crystal; case; method; d_min(Mo_ads-Mo_surf) [Å]; closest C(ads)–Mo(surf) contact [Å]; closest H(ads)–Mo(surf) contact [Å]; closest O(ads)–Mo(surf) contact [Å]; intramolecular C–H bond length of the adsorbed species [Å]; longest carbon-carbon bond length in the adsorbate [Å]
Mo(CH3C(O)CC(CH3)O)(acac) adsorbed on Mo(110); acac: acetylacetonate; rev-vdW-DF2; 2.45; 2.26; 2.11; 2.12; 1.14; 1.52